Calculated properties

With r²SCAN molecular dynamics, we obtain for the recoil ejection of SiCl from the surface of dimerized Si(100) (2×1) carrying 6.8 Cl atoms/nm² on former H sites of an adlayer of one H per dimer atom (single 9.526 eV recoil event, entire SiCl fragment knocked perpendicularly away from the surface, initially held by 3 Si–Si bonds with its Si atom 1.94 Å lower than the highest atom, lateral cell area 1.18 nm², 0 K) a peak restoring force on the SiCl group of 4.79 eV/Å, a vertical displacement of SiCl at maximum force of 1.17 Å, a polar ejection angle θ of SiCl at the moment of escape of 31 deg, an in-plane translational energy of SiCl on leaving the surface of 0.18 eV, a rotational and vibrational kinetic energy of SiCl on leaving the surface of 0.52 eV and a slab kinetic energy as SiCl clears the surface of 1.09 eV.

Calculations on the recoil ejection of SiCl from the surface of slab of Si0.5Ge0.5(100)-(2×1) with one Cl at each end of every surface dimer (kick along the outward normal to the group SiCl as a whole, which has 1 Si-Si and 2 Si-Ge bonds to the surface and whose Si lies 2.05 Å below the highest atom, 1.22 nm² cell at 0 K, one trajectory after a recoil of 7.958 eV) with r²SCAN molecular dynamics yield a peak restoring force on the SiCl group of 4.38 eV/Å, a vertical displacement of SiCl at maximum force of 1.15 Å, a polar ejection angle θ of SiCl at the moment of escape of 20 deg, an in-plane translational energy of SiCl on leaving the surface of 0.08 eV, a rotational and vibrational kinetic energy of SiCl on leaving the surface of 0.07 eV and a slab kinetic energy as SiCl clears the surface of 0.71 eV.